- InGaZnO4 in a low-density amorphous state at 5.24 g/cm³, Zn atom (neighbours O at 1.99, 2.03, 2.08 and 2.09 Å; H at 1.83 Å; nearest metal Zn at 2.93 Å; 1.83 Å from the defect) at interstitial H (charge -1; as H on metal; nearest metals Zn at 1.8 Å, In at 1.9 Å, Zn at 2.7 Å, Ga at 2.7 Å and In at 2.8 Å): HSE06 on r²SCAN geometries (remark: such values missed their lab check; a learned potential made the glass; usually not the lowest form at this charge; includes a lasting rearrangement of the glass) ⁶⁷Zn C_Q 14.8 MHz, electric-field-gradient (EFG) asymmetry η 0.53